First-principles data

The etch step *Ga + *OH + HF(g) → *Ga-F + H2O(g) (HF turning OH into H2O; once the site has reacted with 1 HF) on bare (010) surface of β-Ga$_2$O$_3$ (1.37 nm² cell) was studied in r2SCAN+rVV10 (remark: not checked against measurements; includes a rearrangement after desorption; the surface is metastable, as it has a lower form), where its desorption energy of the gas-phase product equals 1.76 eV.
A substitutional sulfur impurity at the carbon site in 4H-SiC in P6$_3$mc (4H polytype, charge +1, spin 1/2, on the hexagonal site of C, about Cs symmetry, nucleus: C with 4 Si at 1.88 to 1.90 Å, 4.46 Å from the atom with the most spin, mean of 3 alike) was studied in r2SCAN on HSE06 geometries, where its net unpaired spin inside the atomic Voronoi polyhedron equals 0.012 electrons.
Within HSE06, the complex formed by a substitutional oxygen impurity at the nitrogen site and a substitutional zinc impurity at the aluminum site in wurtzite AlN (charge +1, spin 1/2, about Cs symmetry, nucleus: N with 3 Al at 1.91 Å and 1 Zn at 2.13 Å, with the most spin) is found to have a ¹⁴N isotropic hyperfine coupling constant of 14.2 MHz, a dipolar hyperfine coupling T of ¹⁴N (A∥ = A$_{iso}$ + 2T) of 25.7 MHz, a quadrupolar coupling constant C$_Q$ for nitrogen-14 of 5.05 MHz, an asymmetry parameter of the electric-field-gradient (EFG) tensor of 0.02, a net unpaired spin inside the atomic Voronoi polyhedron of 0.530 electrons and a spin-up minus spin-down s occupation in the atom's PAW sphere of 0.012 electrons.
Within HSE06, N on O's site next to Zn on In's site in bixbyite In2O3 in Ia-3 (charge +1, spin 1/2, on the In site with 6 O at a mean 2.19 Å, about C1 symmetry, nucleus: O with 1 Zn at 2.02 Å and 3 In at 2.13 to 2.24 Å, 3.16 Å from the atom with the most spin) is found to have a PAW-sphere p spin population of the atom of 0.017 electrons.
polar orthorhombic (Pca21) Hf0.5Zr0.5O2 with Pr on 12.5% of the cation sites and compensating vacancies on 3.12% of the O sites (stress-free, one quasi-random Hf14Zr14Pr4O62 cell) was studied in r2SCAN+rVV10, where its average Born effective charge of Pr equals 4.16 e, its average Born effective charge of Hf equals 5.18 e, its average Born effective charge of Zr equals 5.28 e and its average Born effective charge of O equals -2.63 e.
Within r2SCAN+rVV10, the clean TaC(100) surface with an adsorbed In_5 cluster (lowest form found, unreacted with the surface) (remark: this method missed its lab check) is found to have an energy per atom to break the cluster up completely into isolated adatoms on the surface of 0.34 eV, an energy required to detach a single atom from the cluster onto the bare surface as an isolated adatom of 0.22 eV, an average binding energy per atom of the supported cluster, free-atom reference (positive = bound) of 2.81 eV and a fragmentation energy into adsorbed clusters of 3 and 2 atoms of 0.29 eV.
Iridium diffusing by the vacancy mechanism in TaN in P-6m2 (on Ta's site, paired with a vacancy of Ta) was studied in optB86b-vdW on r2SCAN geometries (remark: the same calculation in r2SCAN missed its lab check; may not be converged with the cell's size), where its activation energy of diffusion at a fixed vacancy concentration equals 2.33 eV.
AlSb (F-43m) with Zn on 1.56% of the Al sites (2.7×10²⁰ cm⁻³) (periodic array of neutral dopants, at the undoped r2SCAN+rVV10 lattice, no spin-orbit coupling) was studied in TASK on r2SCAN geometries (remark: not checked against measurements), where its hole Fermi energy E$_v$ − E$_F$ of the undoped host at equal hole density in the rigid-band approximation equals 0.115 eV and its rigid-band density of states at the Fermi level of the undoped host at the same hole concentration equals 3.5e+21 per eV per cm³.
Within r2SCAN+rVV10, a C atom (bonded to H, N and 2 C; one of 2 alike) of intact adsorbed SiH3(NiPr2) on bare β-Si3N4(0001) (coverage 0.67 per nm²) (remark: the surface is metastable, as it has a lower form; at best metastable, as a reacted form is lower) is found to have a bond distance R(C–H) of 1.09 Å, a bond distance R(C–N) of 1.48 Å, a C-C bond distance of 1.53 Å and a vertical distance above the highest heavy atom of the adsorbate-free surface of 2.7 Å.
F on O's site next to W on Hf's site in HfZrO4 in Pc (polar orthorhombic phase, Hf and Zr in alternate (001) planes, charge +1, spin 1, on the O site with 2 Hf and 1 Zr at a mean 2.11 Å, about C1 symmetry, nucleus: Zr with 7 O at 2.03 to 2.29 Å, 3.38 Å from the atom with the most spin) was studied in PBEsol on HSE06 geometries (remark: not checked against measurements), where its quadrupolar coupling constant of ⁹¹Zr equals 22.5 MHz.
Within HSE06-D3(BJ)//r2SCAN+rVV10 with a CCSD(T) cluster correction, the reaction O-H* + SiH3(NiPr2) → O-SiH2(NiPr2)* + H2 (first ligand exchange) on a-SiO$_2$ at a surface coverage of 4.1 OH/nm² (1.45 nm² cell) (remark: not checked against measurements; one patch of a glass that a learned potential made) is found to have a reactant E$_{ad}$ (negative for exothermic adsorption) of -1.18 eV.
HF-induced Si–Si bond scission in the silicon model cluster SiH$_2$(SiH$_3$)–SiH$_3$ in the aqueous phase (2 further explicit waters, etchant at 1 mol/L, associative path) was studied in ωB97M-V/C-PCM//B3LYP-D4 (remark: this method missed its lab check), where its Gibbs energy change ΔG for forming the prereaction complex from the separated reactants at 25 °C equals 35.5 kJ/mol, its G(TS1) − ΣG(isolated reactants) at 25 °C (Si–F bond formation and 2 H transfers) equals 139.6 kJ/mol, its relative Gibbs energy of the intermediate adduct (25 °C, separated reactants taken as zero) equals 135.4 kJ/mol, its G$_{rel}$(TS2) for Si-Si scission and H transfer (T = 25 °C, isolated reactants = 0) equals 143.2 kJ/mol and its ΔG of the product complex vs. separated reactants (25 °C) equals -52.8 kJ/mol.
Within ωB97X-D3(BJ), the transition state of the gas-phase ligand exchange Mo(N(CH3)2)4 + Si2H6 → MoH(N(CH3)2)3 + CH3N(CH3)SiH2SiH3 (singlet path) is found to have an absolute value of the imaginary frequency of 82 cm-1, a d(Mo–Si) of the additional bond between the reactants of 2.90 Å, an order of the additional molybdenum-silicon bond between the two reacting species from Mayer analysis of 0.20 and a net Hirshfeld charge on the first reactant moiety of 0.24 e.
Within HSE06 on r2SCAN geometries, an O atom (bonded to 1 Ga and 2 Zn; 2.96 Å from the defect) at interstitial H (charge -1; as H on metal; nearest metals Zn at 1.6 Å, Zn at 1.7 Å, Ga at 2.7 Å, Zn at 3.0 Å and Ga at 3.5 Å) in non-crystalline Ga-Zn oxide of metal composition Ga:Zn = 1:2 (remark: such values missed their lab check; a learned potential made the glass; usually not the lowest form at this charge; includes a lasting rearrangement of the glass) is found to have a ¹⁷O quadrupole coupling constant (C_Q) of 5.01 MHz.
the reaction MoH2Cp2* → MoH2(Cp)* + (Cp)* on Si-terminated tetragonal MoSi2(112) precovered with 6.1 Cl per nm² (1.65 nm² cell) was studied in optB88-vdW//rev-vdW-DF2 (remark: the same calculation in rev-vdW-DF2 missed its lab check on clean surfaces' barriers; the surface itself rearranges; includes a transfer of charge that depends on the cell, and is probably overstated; the layer rearranges into a higher form than its reference, and a lower one may exist; the search may have missed a lower arrangement of the layer; may include a further rebuilding of the surface; DFT didn't follow the whole path), where its E$_a$ from the adsorbed reactant equals 2.65 eV.
Within r2SCAN ΔSCF, a hydroxyl's O at interstitial H (charge -1; with two electrons trapped on metals) in amorphous Ga-Zn oxide (Ga:Zn = 1:1) (remark: a learned potential made the glass; without the cell's charged background, about 0.2 eV higher per unit of positive charge; some sites may ionize in a larger cell; most sites include a lasting rearrangement of the glass) is found to have an O 1s BE shift vs. the defect-free film's O mean (average of 33 sites) of 0.82 eV, a ΔBE(O 1s) relative to the O mean in the defect-free film (min of 33 sites) of 0.03 eV, a shift in O 1s core-electron binding energy (ΔCEBE) from the O average of the film without defects, maximum of 33 sites of 1.65 eV, an O 1s core-level binding energy shift relative to the O average in the defect-free film, averaged over the 12 sites bonded to 1 Ga and 1 Zn of 0.89 eV, an O 1s core-level binding energy shift relative to the O average in the defect-free film, averaged over the 8 sites bonded to 1 Ga and 2 Zn of 0.99 eV and a site-averaged O 1s CLS in 2-fold zinc coordination (6 sites, site BE minus mean O BE in the defect-free film) of 0.58 eV.
the pre-reaction complex of the gas-phase oxidative addition Pt(CH$_3$)$_2$ + H$_2$S → PtH(CH$_3$)$_2$(SH) (singlet) was studied in ωB97X-D3(BJ), where its distance between the S and H atoms whose bond is broken in the reaction equals 1.35 Å, its Mayer bond order of the S–H bond broken in the reaction equals 0.95, its Pt–S distance (bond formed in the reaction) equals 2.36 Å, its platinum-sulfur bond order from Mayer analysis for the bond that the reaction forms equals 0.59, its Pt–H distance (bond formed in the reaction) equals 3.03 Å and its platinum-hydrogen bond order from Mayer analysis for the bond that the reaction forms equals 0.00.
Within transition-state theory on r2SCAN+rVV10, the reaction H2S(g) → SH* + H* (dissociative adsorption) at the two atoms of one dimer (bare Ge and bare Ge) on clean Ge(001)-2×1 (2.56 nm² cell) (remark: this method missed its lab check on barriers) is found to have a base-10 logarithm of the rate constant (s⁻¹) at 300 °C, with the adsorbed state as the initial state of 10.1, a base-10 logarithm of the rate constant (s⁻¹) at 400 °C, with the adsorbed state as the initial state of 10.4 and a base-10 logarithm of the rate constant (s⁻¹) at 500 °C, with the adsorbed state as the initial state of 10.6.
HfO$_2$ in the orthorhombic Pbcn structure with 6.25% Ti substitution on the cation sublattice (clamped to the polar phase's (001) plane at +1% biaxial strain, in its own lowest orientation, one quasi-random Hf30Ti2O64 cell) was studied in LDA (remark: not checked against measurements), where its relative energy with respect to the ferroelectric Pca2_1 film equals 138.0 meV per formula unit.
Within PBEsol ΔSCF on r2SCAN+rVV10 geometries, a C atom (bonded to 3 H and C; one of 3 alike) of intact adsorbed AsH2(tBu) on clean (111) surface of copper (coverage 1.14 per nm²) (remark: not checked against measurements; the hole is probably overscreened in this small cell) is found to have a core-level C 1s binding-energy shift (relative to C bonded to 3 H and C in gaseous AsH2(tBu), after adding the adsorbate-free surface's work function) of -0.77 eV.
An O atom (bonded to 3 Ga; 2.76 Å from the defect) at an O vacancy holding one H (charge +1; as H on metal; the missing O was bonded to 2 Ga and 1 Zn; nearest metals Ga at 1.6 Å, Zn at 2.6 Å, Ga at 2.7 Å, Ga at 2.9 Å and Ga at 3.1 Å) in amorphous 1:2:1 indium-gallium-zinc oxide was studied in LAK on r2SCAN geometries (remark: such values missed their lab check; a learned potential made the glass), where its ¹⁷O quadrupole coupling constant (C_Q) equals 5.47 MHz.
gaseous CrO2(NEtMe)2 (name: bis(ethylmethylamido)dioxochromium) was studied in ωB97X-D3(BJ), where its Cr(center)–O(ligand) distance equals 1.559 Å, its Cr(center)–N(ligand) distance equals 1.797 Å, its N–Cr–N valence angle equals 110 degrees, its minimum N-Cr-O angle equals 107 degrees, its widest N–Cr–O angle equals 108 degrees and its O–Cr–O valence angle equals 117 degrees.
the gas-phase ligand-exchange reaction Co(acac)2 + SiH$_2$I$_2$ → Co(acac)I + SiH$_2$IOC(CH$_3$)(CHC(CH$_3$)(O)) (acac: acetylacetonate) was studied in ωB97M-V//ωB97X-D3(BJ) (remark: not checked against measurements), where its transition-state enthalpy at 298 K relative to the separated reactants, quartet path, step 2 of 2 equals 9.3 kJ/mol.
Within r2SCAN+rVV10, a Pbcn ZrO$_2$ (110) slab in vacuum (4 cation layers) (indexed on a 5.0 × 5.6 × 5.2 Å cell, with 3 H2O taken up on each face per 39 Å² cell) (remark: this method missed its lab check; the Pbcn crystal isn't quite a minimum; the bare film is only metastable; it may have no barrier to the lower form; only metastable) is found to have an adsorption energy per H$_2$O relative to the bare film (negative if favorable) of -1.603 eV.
Within HSE06 on r2SCAN geometries, an O atom (bonded to 2 In and 2 Zn; 3.48 Å from the defect) at an O vacancy (charge +2; the missing O was bonded to 1 In and 3 Zn; nearest metals Zn at 2.5 Å, In at 2.8 Å, Zn at 2.9 Å, Zn at 3.0 Å and Zn at 3.1 Å) in non-crystalline In-Zn oxide of metal composition In:Zn = 1:2 (remark: such values missed their lab check; a learned potential made the glass) is found to have a ¹⁷O quadrupole coupling constant (C_Q) of -3.03 MHz.
Within r2SCAN+rVV10, layered hexagonal (held flat) AlN with C on 2.08% of the anion sites and O on 2.08% of the anion sites (stress-free, Al48CN46O cell) is found to have a cell volume normalized per cation site of 19.45 Å³ and an axial ratio of 1.264.
La on Hf's site next to interstitial H in monoclinic HfO2 in P21/c (charge -2, C1 symmetry, local vibrational mode: the highest of 3) was studied in r2SCAN, where its harmonic wavenumber ν̃ equals 1364 cm-1, its harmonic wavenumber for a supercell of 96 lattice sites with single-k-point sampling equals 1345 cm-1 and its harmonic wavenumber with deuterium substituted for the hydrogen atom of the defect equals 982 cm-1.
a Si adatom on Au(100) was studied in RPBE (remark: the same calculation in r2SCAN+rVV10 missed its lab check on barriers), where its hopping barrier along the easiest diffusion direction equals 0.975 eV.
interstitial B at the RuAl(110)/O-terminated α-quartz SiO$_2$(0001) interface (one solute atom per 1.26 nm², matched at 10:6 surface cells, rotated by 0°, SiO2 strained by 1.1% and -1%) was studied in r2SCAN (remark: not checked against measurements; an idealized interface, with no sites tried inside the SiO2; the partner has distorted; a lower, rearranged form isn't counted; may not be fully relaxed; the host has moments that may be an artifact; the interface was relaxed in a higher electronic state), where its segregation energy at the most stable site, relative to an interstitial site in bulk RuAl (negative = favourable) equals -1.46 eV.
the transition state of the gas-phase protolysis WBr2F3 + HF → WBrF4 + HBr (doublet path) was studied in ωB97X-D3(BJ), where its H-Br distance (forming bond) equals 1.60 Å and its MBO of the forming H–Br bond equals 0.64.
The reaction N2H4(g) + C2H5* → N2H3* + C2H6(g) (exchange with a surface group; the molecule's H atom bonds to the surface group's C atom, and the rest of the molecule stays on the surface) at a surface Ga atom on otherwise bare GaN(10-10) (a neighbouring N bears H, 1.32 nm² cell) was studied in r2SCAN+rVV10, where its transition-state Bader charge of the reacting Ga atom equals 1.66 e, its transition-state Bader charge of the reacting C atom equals -0.35 e, its transition-state Bader charge of the reacting N atom equals -0.89 e and its transition-state Bader charge of the reacting H atom equals 0.26 e.
Within r2SCAN, a Zn atom (bonded to 4 O; 3.68 Å from the defect) at an O vacancy holding one H (charge +1; as H on metal; the missing O was bonded to 4 In; nearest metals In at 2.1 Å, In at 2.1 Å, In at 2.5 Å, In at 2.9 Å and Zn at 3.7 Å) in amorphous 10:1:1 indium-gallium-zinc oxide (remark: not checked against measurements; a learned potential made the glass; without the cell's charged background, about 0.2 eV higher per unit of positive charge; with the core hole its sign may differ) is found to have an initial-state zinc 1s core-electron binding energy minus its mean value in the film without defects of 0.04 eV and an initial-state Zn 1s core-level binding energy shift relative to the same atom in the defect-free structure of 0.04 eV.